According to HSE06, the (1 1 0) facet of IrY8Zn2 in C2/m (9.6 Å film) has a density of electronic states g(E) within roughly 0.2 eV on either side of the Fermi level of 0.817 states/eV per atom. According to r2SCAN+SOC, the (10-10) facet of La2Sr in P-3m1 (6.6 Å film) has a density of electronic states g(E) within roughly 0.2 eV on either side of the Fermi level of 1.501 states/eV per atom. According to HSE03+SOC, a sheet of TaTe2 in R3m (1 layer) has a density of electronic states g(E) within roughly 0.2 eV on either side of the Fermi level of 0.562 states/eV per atom. According to vdW-DF, the (11-20) facet of FeIr2Pd in R-3m (8.1 Å film) has a density of electronic states g(E) within roughly 0.2 eV on either side of the Fermi level of 1.186 states/eV per atom, a spin polarization near EF of 2.11 % and a maximum spin magnetic moment on a single atom of 2.922 μ_B. At the r2SCAN+SOC level, the (11-20) facet of Al2CaPt in R3m (10.8 Å film) (remark: doubtful) shows a density of electronic states g(E) within roughly 0.2 eV on either side of the Fermi level of 0.399 states/eV per atom. At the vdW-DF3-opt1 level, the (0 1 0) facet of Au6Mg2Pd in C2/m (5.9 Å film) shows a density of electronic states g(E) within roughly 0.2 eV on either side of the Fermi level of 0.412 states/eV per atom. According to LDA, the (1 1 0) facet of Au2MgY in P4/mmm (7.2 Å film) has a density of electronic states g(E) within roughly 0.2 eV on either side of the Fermi level of 0.578 states/eV per atom. According to PBEsol, the (0 0 1) facet of GeHfV in P4/nmm (14.4 Å film) has a density of electronic states g(E) within roughly 0.2 eV on either side of the Fermi level of 1.004 states/eV per atom.